At the r²SCAN+rVV10 level, Sr6Bi2AsP(001) [No. 14] (half a plane of Sr2Bi2 termination above 2 Sr) shows an energy of occupied surface states above the valence band maximum of 0.45 eV, an energy separation of unfilled surface states below the conduction-band bottom of 0.22 eV and an isotropic part of the surface stress tensor (positive for tension) of 0.0 N/m. According to r²SCAN+U, the (110) surface of Ba2CoUO6 [Fm-3m] (ending in half a plane of O over Ba2CoUO2) has an energy of occupied surface states above the valence band maximum of 0.37 eV and an isotropic part of the surface stress tensor (positive for tension) of 0.1 N/m. At the r2SCAN level, SrCu(SeO3)2(100) [No. 15] (O termination above Se) shows an energy of occupied surface states above the valence band maximum of 0.16 eV and an isotropic part of the surface stress tensor (positive for tension) of 0.5 N/m. At the r2SCAN level, potassium permanganate(100) [No. 62] (O termination above Mn, 2 O and KO) shows an energy of occupied surface states above the valence band maximum of 0.56 eV and an isotropic part of the surface stress tensor (positive for tension) of 0.2 N/m. According to r2SCAN, the (010) surface of Cu2ZnSiS4 [Pc] (ending in CuZnS2 over SiS) has an energy of occupied surface states above the valence band maximum of 0.11 eV and an isotropic part of the surface stress tensor (positive for tension) of 0.0 N/m. At the r2SCAN level, Zr2O(AsO4)2(20-1) [No. 12] (O termination above O and As) shows an energy of occupied surface states above the valence band maximum of 0.41 eV, an energy separation of unfilled surface states below the conduction-band bottom of 0.33 eV and an isotropic part of the surface stress tensor (positive for tension) of 1.3 N/m. At the r2SCAN level, BaAl4S7(110) [No. 31] (S termination above Ba) shows an energy of occupied surface states above the valence band maximum of 0.63 eV, an energy separation of unfilled surface states below the conduction-band bottom of 0.24 eV and an isotropic part of the surface stress tensor (positive for tension) of 0.0 N/m. At the r²SCAN+rVV10 level, the (10-11) surface of Ba2TeSe [R-3m] (ending in half a plane of Se over Ba) shows an energy of occupied surface states above the valence band maximum of 0.26 eV and an isotropic part of the surface stress tensor (positive for tension) of -0.3 N/m. According to r2SCAN, KGaCr2O8(11-2) [No. 12] (O termination above O and 2 O) has an energy of occupied surface states above the valence band maximum of 0.37 eV and an isotropic part of the surface stress tensor (positive for tension) of 0.4 N/m. At the r2SCAN level, the (110) surface of SrAl4O7 [C2/c] (ending in AlO over O) shows an energy of occupied surface states above the valence band maximum of 0.62 eV, an energy separation of unfilled surface states below the conduction-band bottom of 0.48 eV and an isotropic part of the surface stress tensor (positive for tension) of 0.2 N/m. At the r2SCAN level, BaAl2O(BO3)2(0001) [No. 155] (half a plane of Ba termination above O3B) shows an energy of occupied surface states above the valence band maximum of 0.35 eV and an isotropic part of the surface stress tensor (positive for tension) of -1.6 N/m. According to r2SCAN, silver tellurite(011) [No. 14] (O termination above Te) has an energy of occupied surface states above the valence band maximum of 0.13 eV and an isotropic part of the surface stress tensor (positive for tension) of 0.7 N/m. At the r²SCAN+U level, the (10-12) surface of CsFe3(SeO3)2F6 [P-3m1] (ending in F over O) shows an energy of occupied surface states above the valence band maximum of 1.33 eV, an energy separation of unfilled surface states below the conduction-band bottom of 0.57 eV and an isotropic part of the surface stress tensor (positive for tension) of 0.5 N/m. At the r2SCAN level, farringtonite trimagnesium phosphate(001) (half a plane of Mg termination above O) shows an energy of occupied surface states above the valence band maximum of 0.87 eV, an energy separation of unfilled surface states below the conduction-band bottom of 0.83 eV and an isotropic part of the surface stress tensor (positive for tension) of -1.1 N/m. According to r2SCAN, the (10-11) face of calcite (calcium carbonate) (half a plane of CaO2 termination above CO) has an energy of occupied surface states above the valence band maximum of 0.41 eV, an energy separation of unfilled surface states below the conduction-band bottom of 0.27 eV and an isotropic part of the surface stress tensor (positive for tension) of 0.1 N/m. According to r2SCAN, LaNiSb(110) [No. 216] (LaNiSb termination above LaNiSb) has an energy of occupied surface states above the valence band maximum of 0.14 eV, an energy separation of unfilled surface states below the conduction-band bottom of 0.11 eV and an isotropic part of the surface stress tensor (positive for tension) of 1.3 N/m.